{"formula": "bimolecular gas-phase insertion step SiHCl + AlH(CH3)2 → Al(SiH2Cl)(CH3)2", "xc": "CCSD(T)//ωB97X-D3(BJ)", "reaction enthalpy at 298 K [kJ/mol]": -187.0}
{"formula": "amorphous In-Ga-O with In:Ga = 1:2", "case": "In atom (neighbours O at 2.12, 2.14, 2.15, 2.15 and 2.18 Å; nearest metal Ga at 2.99 Å; 4.32 Å from the defect) at an O vacancy holding one H (charge 0; as H on metal; the missing O was bonded to 1 In and 2 Ga; nearest metals Ga at 1.8 Å, In at 2.2 Å, Ga at 2.3 Å, Ga at 3.3 Å and Ga at 3.7 Å)", "xc": "HSE06 on r2SCAN geometries", "remark": "not checked against measurements; a learned potential made the glass; this method's Ga and In couplings were 30 to 70% too small in two measured radicals; the isotropic part lacks core polarization; this form is never the stable one in HSE06", "isotropic ¹¹⁵In hyperfine coupling [MHz]": 168, "principal ¹¹⁵In hyperfine value (smallest in size) [MHz]": 163, "principal ¹¹⁵In hyperfine value (middle in size) [MHz]": 163, "principal ¹¹⁵In hyperfine value (largest in size) [MHz]": 176}
{"formula": "a-SiBCN containing 8 at.% H (Si28B24N54C8H10 cell)", "case": "reaction Si-N + HBr → Si-Br + H-N of one molecule with one Si-N bond, at one 1.67 Å bond picked as typical, with the attacked Si bonded to 3 N and 1 C, and the leaving N to 3 Si at angles of 124° and 140° to the bond, at the transition state", "xc": "r2SCAN+rVV10", "remark": "the glass is a bond-switching model; other bonds change too; the attacked bond doesn't fully break", "Bader charge of the attacked Si [e]": 2.93, "Bader charge of the leaving N [e]": -2.22, "Bader charge of the molecule's Br [e]": -0.36, "Bader charge of the transferred H [e]": 0.18}
{"formula": "Ru2Si", "sg": "No. 62", "case": "freestanding 0.2 nm thick membrane with (010) surface orientation, made, 1 atomic layer, 300 K, current along [100]", "xc": "PBEsol on rescaled r2SCAN geometries", "remark": "not checked against measurements", "ballistic conductance per width (Fermi level shifted by -0.2 eV) [G₀/nm]": 4.61, "ballistic conductance per width (Fermi level shifted by -0.1 eV) [G₀/nm]": 4.35, "ballistic conductance per width (Fermi level shifted by +0.1 eV) [G₀/nm]": 3.05, "ballistic conductance per width (Fermi level shifted by +0.2 eV) [G₀/nm]": 3.41}